1. Mo(110), with half a layer of O in threefold hollows (2×1), C atom (bonded to F and 2 C; one of 2 alike) of intact adsorbed hexafluorobutadiene, coverage 0.89 per nm²: r2SCAN+rVV10 (remark: a bond of the surface opens) bond length C-F 1.33 Å, shortest bond length C-C 1.34 Å, longest bond length C-C 1.49 Å, height above the adsorbate-free surface's top heavy atom 2.1 Å
2. clean surface of InGaZnO₄ in the amorphous phase, C atom (bonded to F and 2 C, and to Ga of the surface) of intact adsorbed hexafluorobutadiene, surface concentration Γ = 0.86 nm⁻²: r2SCAN+rVV10 (remark: one small patch, and a learned potential made the glass; a bond of the surface opens) bond length C-F 1.39 Å, shortest bond length C-C 1.51 Å, longest bond length C-C 1.54 Å, bond length C-Ga (to the surface) 2.01 Å, height above the adsorbate-free surface's top heavy atom -0.5 Å
3. TaN(100) (cubic, clean, distorted), C atom (in C4F2; bonded to F and C, and to N of the surface) of reacted hexafluorobutadiene (split into C4F2 (on N and Ta) and 4 × F (on Ta)), surface concentration Γ = 0.65 nm⁻²: r2SCAN+rVV10 (remark: the thin slab distorts; the surface is metastable, as it has a lower form; other products may be lower) bond length C-F 1.32 Å, bond length C-C 1.37 Å, bond length C-N (to the surface) 1.41 Å, height above the adsorbate-free surface's top heavy atom 1.7 Å
4. hydroxylated monoclinic ZrO2(-111), with 4.5 bridging OH per nm², C atom (in C5HF6O2; bonded to 3 F and C; one of 2 alike) of reacted hexafluoroacetylacetone (enol) (split into C5HF6O2 (on Zr) and H (on O)), coverage 0.75 per nm²: r2SCAN+rVV10 (remark: other products may be lower) bond length C-F 1.34 Å, bond length C-C 1.55 Å, height above the adsorbate-free surface's top heavy atom 2.4 Å
5. bare α-Al2O3(0001), C atom (bonded to 2 F and C, and to Al of the surface) of intact adsorbed hexafluorobutadiene, coverage 0.73 per nm²: r2SCAN+rVV10 bond length C-F 1.38 Å, bond length C-C 1.50 Å, bond length C-Al (to the surface) 2.06 Å, height above the adsorbate-free surface's top heavy atom 2.4 Å
6. SiO₂ (amorphous, dried, strained and exposed Si, free OH: 1.4/nm²), C atom (in C4F6; bonded to 2 F and C, and to O of the surface) of reacted hexafluorobutadiene (inserted into a surface Si-O bond), surface concentration Γ = 0.69 nm⁻²: r2SCAN+rVV10 (remark: one small patch, and a learned potential made the glass; the surface is metastable, as it has a lower form; other products may be lower) bond length C-F 1.36 Å, bond length C-C 1.55 Å, bond length C-O (to the surface) 1.35 Å, height above the adsorbate-free surface's top heavy atom -0.5 Å
7. gaseous trifluoroacetylacetone (enol) (Htfac), C atom (bonded to 3 F and C), isolated, in vacuum: r2SCAN+rVV10 bond length C-F 1.34 Å, bond length C-C 1.54 Å
8. am-HfO₂ with a surface OH concentration of 6.7 per nm², C atom (bonded to 3 F and C) of intact adsorbed CF3COOH, surface concentration Γ = 0.84 nm⁻²: r2SCAN+rVV10 (remark: one small patch, and a learned potential made the glass; at best metastable, as a reacted form is lower; a bond of the surface opens) bond length C-F 1.34 Å, bond length C-C 1.54 Å, height above the adsorbate-free surface's top heavy atom 0.6 Å
9. pristine NiAl (110) facet, C atom (in CF; bonded to F, and to 2 Ni and 2 Al of the surface) of reacted CF2 (split into CF (on Al and Ni) and F (on Al)), surface concentration Γ = 1.08 nm⁻²: r2SCAN+rVV10 (remark: other products may be lower) bond length C-F 1.38 Å, bond length C-Ni (to the surface) 1.90 Å, bond length C-Al (to the surface) 2.15 Å, height above the adsorbate-free surface's top heavy atom 0.9 Å